First-principles data

Hf<sub>2</sub>CoN (Cmcm) was studied in DFT-r2SCAN, where its longest distance from Co to its first shell of neighbours equals 2.822 Å.
Within DFT-r2SCAN, Co6Zn3Si2Ge (Cmmm) (+1% biaxial strain in the (001) plane) is found to have a longest distance from Co to its first shell of neighbours of 2.816 Å and a strain normal to the (001) plane of -1.401 %.
Within DFT-r2SCAN, CoSi (Pnma) (uniaxially strained by +0.5% along [010]) is found to have a longest distance from Co to its first shell of neighbours of 2.355 Å.
CoGe (Pnma) (biaxial ε<sub>∥</sub> = -2%, (010) plane) was studied in DFT-r2SCAN, where its longest distance from Co to its first shell of neighbours equals 2.424 Å and its strain normal to the (010) plane equals 3.849 %.
Within r2SCAN+rVV10, CoTeI (Pmmn) (at 2 GPa) is found to have a longest distance from Co to its first shell of neighbours of 2.571 Å and a change in volume of -6.468 %.
TiTaCo<sub>2</sub>Si<sub>2</sub> (Amm2) was studied in DFT-r2SCAN, where its longest distance from Co to its first shell of neighbours equals 2.925 Å.
Within DFT-r2SCAN, La<sub>2</sub>CoRh<sub>2</sub>Ni (C2/m) (uniaxially strained by -0.8% along [010]) is found to have a longest distance from Co to its first shell of neighbours of 2.640 Å and a mean transverse strain of 0.278 %.
Zr<sub>2</sub>CoNi (P2<sub>1</sub>/m) (biaxial ε<sub>∥</sub> = -0.5%, (001) plane) was studied in DFT-r2SCAN, where its longest distance from Co to its first shell of neighbours equals 2.791 Å and its strain normal to the (001) plane equals 0.703 %.
Co<sub>2</sub>N (Pnnm) (biaxial ε<sub>∥</sub> = +1.6%, (001) plane) was studied in DFT-r2SCAN, where its longest distance from Co to its first shell of neighbours equals 1.884 Å and its strain normal to the (001) plane equals -1.524 %.
Within DFT-PBEsol, Co<sub>2</sub>Fe (C2/c) (uniaxially strained by +2.4% along [010]) is found to have a longest distance from Co to its first shell of neighbours of 2.560 Å and a mean transverse strain of -0.813 %.
Co2NiAl3 (C2/m) (-4.5% biaxial strain in the (001) plane) was studied in DFT-r2SCAN, where its longest distance from Co to its first shell of neighbours equals 3.057 Å and its strain normal to the (001) plane equals 5.055 %.